Calculated properties

hybrid DFT (HSE06) gives Ru2NiAg (Cmmm) a density of electronic states g(E) within roughly 0.4 eV on either side of the Fermi level of 0.833 states/eV per atom.
DFT (r2SCAN) predicts that BaCu$_{6}$As$_{2}$ (barium copper arsenide) (P4/mmm, No. 123) has an a of 4.161 Å and a unit-cell parameter c of 8.789 Å.
r2SCAN+rVV10 predicts that Pb$_{3}$O$_{4}$ (lead oxide) (Pbam, No. 55) has a calculated widest gap in the density of states around E$_{F}$ of 1.260 eV and a calculated occupied-unoccupied gap of 1.260 eV. In experiments on Pb3O4 (red lead, P42/mbc), the band gap is 2.25 eV.
r2SCAN+SOC predicts that a (110) film of PtCuAl (about 8 Å thick, with Co for the outermost Cu) has a magnetization M of 0.38 μ_B/atom.
r2SCAN+D3(BJ) predicts that a substitutional hydrogen impurity at the oxygen site (H$_\text{O}$) (site 3 of 4) in Sr$_{2}$GeO$_{4}$ (P2$_{1}$/c, No. 14) (1/16 substitution) (remark: doubtful: it includes the strain energy of another functional's geometry) has a substitution energy of 5.11 eV.
DFT (PBEsol) gives Cu$_{2}$HgSiS$_{4}$ (I$\bar{4}$2m, No. 121) a hole effective mass (harmonic mean over directions) of 0.332 m_0, a shear modulus (VRH average) of 30.22 GPa, a modulus of elasticity (Hill average) of 81.02 GPa, an elastic stiffness constant C$_{11}$ of 112.1 GPa, an elastic stiffness constant C$_{12}$ of 74.74 GPa and an elastic stiffness constant C$_{13}$ of 71.02 GPa.
DFT-LDA predicts that a neutral S vacancy in MnS2O6F2 (P-3) (33-atom cell) (remark: doubtful) has a total spin magnetic moment of the cell of 9 Bohr magnetons and a highest spin magnetic moment among all atomic sites of 3.382 Bohr magnetons.
r2SCAN+D3(BJ)-ATM predicts that a substitutional chlorine impurity at the selenium site (Cl$_\text{Se}$) in ScAuSnS$_{2}$Se (Cmcm, No. 63) (1/6 substitution) (remark: doubtful) has a substitution energy of -0.56 eV.
HSE12s+SOC predicts that a (001) film of ThC (about 8 Å thick) has a workfunction of 2.75 eV.
hybrid DFT (HSE06) predicts that neutral interstitial oxygen (O$_\text{i}$) in ceria (CeO$_{2}$) (supercell size: 48 atoms) has a calculated widest gap in the density of states around E$_{F}$ of 3.421 eV and a calculated occupied-unoccupied gap of 3.421 eV. Measurements on undoped CeO2 (Fm-3m) find a band gap of 3.15 eV.
MEAM (force field) predicts that the (100) facet of Mn$_{2}$Fe intermetallic (C2/m, No. 12) (slab thickness = 17.3 Å) has a surface formation energy of 1.66 J/m^2.
DFT (PBEsol) gives the (11-20) surface of SrSn2As2 (R-3m) (4.2 Å film) a surface formation energy of 0.60 J/m^2.
hybrid DFT (HSE06) predicts that the (001) surface of MnTiF6 (Fm-3m) (7.9 Å film) has a CBM depth below vacuum of 4.51 eV.
MS-PBEl gives the neutral tellurium vacancy (V$_\text{Te}$) in AgBiTe$_{2}$ (silver bismuth telluride) (R$\bar{3}$m, No. 166) (supercell size: 28 atoms) a calculated occupied-unoccupied gap of 0.026 eV.
HSEsol gives a slab cut parallel to the (010) plane of Ga$_{3}$Al$_{2}$NP$_{4}$ (~8 Å thick, indexed on the ordered crystal's axes, outermost P replaced by Sb) a calculated minimum direct band gap of 1.644 eV.
DFT (PBEsol) gives the neutral hydrogen interstitial (H$_\text{i}$) in La$_{3}$ScO (lanthanum scandium oxide) (Pm$\bar{3}$m, No. 221) (35-atom supercell, elemental reference states) a formation energy E$_{f}$ of -0.79 eV.